[PW91] lead bromide chloride (PbBrCl), 2D sheet (remark: doubtful: the cell and its end members may not have kept one structure): mixing enthalpy ΔH_mix with respect to PbBr2 and PbCl2 in the same 2D structure = 0.633 meV atom⁻¹